compound & symmetry & case & theory & remark & result \\
\hline
TiCl$_{4}$ on H-covered, Si-terminated TiSi$_{2}$(111) (C54 phase, H coverage 17.6 nm⁻²) & - & 1.36 nm² cell & RPBE//rev-vdW-DF2 & the layer has a lower arrangement that the search missed; the search may have missed a lower arrangement of the layer; may include a further rebuilding of the surface; a rough estimate, and no saddle; the path's top lies elsewhere & energy for the molecule to squeeze through the adlayer, with the gas-phase molecule as zero 1.42 eV \\
TiSi (titanium monosilicide) & Pnma & vacancy-mediated migration of molybdenum, on Ti's site, paired with a vacancy of Ti, axes b < c < a & optB86b-vdW on r2SCAN geometries & not checked against measurements; activation energies built on it missed their lab check & energy barrier for migration parallel to [010] 3.75 eV; upper bound on the 3D migration barrier 3.97 eV; highest saddle-point energy for solute jumps, relative to the most stable solute–vacancy pair 3.75 eV \\
TaN (tantalum(III) nitride) & P$\bar{6}$m2 & vacancy-mediated migration of yttrium, on Ta's site, paired with a vacancy of Ta & RPBE on r2SCAN geometries & not checked against measurements & solute–vacancy binding energy (positive = attractive) 0.84 eV \\
B$_{4}$C (tetraboron carbide) & Cm & platinum interstitial defect (Pt$_{i}$) & HSE06 & a lower state may be missing; spin-orbit coupling matters here, and is left out; less sure for a partly filled d or f shell; the host's gap may be too narrow; this method missed its lab check & ε(2+/+) − E$_{v}$ 0.41 eV; E$_{c}$ − ε(2+/+) 3.39 eV; ε(+/0) − E$_{v}$ 0.88 eV; E$_{c}$ − ε(+/0) 2.93 eV; ε(0/2-) − E$_{v}$ 3.09 eV; E$_{c}$ − ε(0/2-) 0.72 eV \\
the gas-phase ligand exchange MoH(O)2Cl + AlH3 → MoH2(O)2 + AlH2Cl & - & - & CCSD(T)//ωB97X-D3(BJ) & not checked against measurements & heat of reaction ΔH at 298 K -9.7 kJ mol⁻¹ \\
a-InGaZnO (In:Ga:Zn = 10:1:1) & - & In atom (bonded to 5 O; to 6 O without the defect; 3.38 Å from the defect) at an O vacancy holding one H (charge +1; as H on metal; the missing O was bonded to 4 In; nearest metals In at 2.0 Å, In at 2.5 Å, In at 2.6 Å, In at 3.4 Å and In at 4.2 Å) & r2SCAN & not checked against measurements; a learned potential made the glass; without the cell's charged background, about 0.2 eV higher per unit of positive charge; with the core hole its sign may differ & In 1s binding energy shift in the initial-state approximation, relative to the In mean in the pristine film -0.25 eV; In 1s binding energy shift without final-state effects, relative to the same atom in the absence of the defect 0.10 eV \\
MoSi$_{2}$ (moly disilicide) & P6$_{2}$22 & C40 structure, in tension along [0001], other stresses relaxed & r2SCAN & this method missed its lab check; treated as a metal, though r2SCAN gives it a small gap; in r2SCAN an instability sets in before the peak & theoretical tensile strength, taken at the first true-stress peak 36.5 GPa; normalised ideal strength σ$_{id}$/E 0.095 \\
a-InGaZnO (In:Ga:Zn = 2:1:3) & - & Zn atom (bonded to 4 O; 2.52 Å from the defect) at an O vacancy holding one H (charge +1; as H on metal; the missing O was bonded to 2 In and 2 Zn; nearest metals Zn at 2.0 Å, In at 2.1 Å, In at 2.4 Å, Zn at 2.5 Å and Zn at 3.5 Å) & r2SCAN & not checked against measurements; a learned potential made the glass; without the cell's charged background, about 0.2 eV higher per unit of positive charge; with the core hole its sign may differ & Zn 1s binding energy shift in the initial-state approximation, relative to the Zn mean in the pristine film 0.30 eV; Zn 1s binding energy shift without final-state effects, relative to the same atom in the absence of the defect 0.43 eV \\
OH-covered a-SiO$_{2}$ with 4.1 OH sites per nm² & - & reaction (O)2Zr(C5H5)(NMe2)* + H2O → (O)2Zr(C5H5)(OH)* + HNMe2 (co-reactant's ligand exchange; following O-H* + ZrCp(NMe2)3 → O-Zr(C5H5)(NMe2)2* + HNMe2 and then O-H* + O-Zr(C5H5)(NMe2)2* → (O)2Zr(C5H5)(NMe2)* + HNMe2; the grafted Zr is bonded to two O of the surface), 1.45 nm² cell & r2SCAN+rVV10 & one patch of a glass that a learned potential made; the reference surface relaxed to a lower form & calculated band gap of the thin slab after the reaction step (surface states included, any gas-phase product removed) 4.97 eV \\
Al(CH$_{3}$)$_{3}$ adsorbed on Ru(0001) precovered with 1.3 hfac per nm² & - & 1.59 nm² cell, hfac: hexafluoroacetylacetonate & optB88-vdW//rev-vdW-DF2 & the same calculation in rev-vdW-DF2 missed its lab check on clean surfaces; an adsorbed state may be short-lived & energy of adsorption (negative = exothermic) -1.92 eV \\
Al-O cleavage reaction in the wet etch of Al silicate by aqueous HF$_{2}$⁻ (model cluster Al(OH)$_{2}$(H$_{2}$O)-OSi(OH)$_{3}$) & - & 3 further explicit waters, etchant at 1 mol/L, a path on which the metal first binds the new group & PBE0-D3(BJ)/SMD//B3LYP-D4 & this method missed its lab check; includes the metal's uptake of water; the metal may hold too few waters; forms with a further bridge, which can be much lower, were left out & ΔG of the reactant complex vs. separated reactants (25 °C) -24.6 kJ mol⁻¹ \\
α-Ga2O3 (R-3c) with W on 3.12% of the Ga sites (1.3×10²¹ cm⁻³) & - & periodic array of neutral dopants, at the undoped r2SCAN lattice, site symmetry 3, no spin-orbit coupling & HSE06 on r2SCAN geometries & not checked against measurements & cell volume times rms matrix element of the dopant potential between conduction states separated by 0.70 Å⁻¹ and lying 1.31 eV from the band edge 41 eV Å³ \\
gaseous SiF2(NiPr2) & - & name: (diisopropylamido)difluorosilicon & PBE0-D3(BJ)//ωB97X-D3(BJ) & not checked against measurements; the ion is at best metastable & adiabatic IE 6.72 eV \\
Si (elemental silicon) & - & silicon–arsenic defect pair (Si$_{i}$–As$_{Si}$), net spin 1 μB at charge +2 and 0 μB at charge +1, in a metastable form at charge +1 & DD-r2SCAN & one charge is never the lowest (negative U); it has rearranged away from the named sites; the pair isn't bound at some charges & configuration coordinate displacement ΔQ for the +2/+1 transition 2.72 amu^½ Å; maximum displacement of any atom between the q = +2 and q = +1 geometries 0.48 Å \\
monoclinic gallia & - & iron–fluorine defect pair (Fe$_{Ga}$–F$_{O}$), charge 0, spin 2, on the O site with 3 Ga at a mean 1.91 Å and the Ga site with 6 O at a mean 2.00 Å, about C1 symmetry, nucleus: O with 3 Ga at 1.84 to 2.03 Å and 1 Fe at 2.13 Å, 2.13 Å from the atom with the most spin & r2SCAN on HSE06 geometries & in a test radical the isotropic part was over 25% off the all-electron value & ¹⁷O isotropic hyperfine coupling constant -12.3 MHz; ¹⁷O anisotropic hfi parameter (A∥ − a)/2 -2.35 MHz \\
(2×1)-reconstructed Si$_{0.5}$Ge$_{0.5}$(100) surface with every dimer atom capped by a single Cl & - & one impact of a neutral 25 eV Kr atom, incident along the normal, on a line that passes 0.53 Å from Cl 2.0 Å above the top and 1.22 Å from Ge at the top, slab at 0 K, at the moment of the greatest force on the projectile & RPBE on r2SCAN geometries & not checked against measurements; one trajectory, not a mean & potential energy U, with U = 0 for the slab at rest and the projectile infinitely far away 9.44 eV \\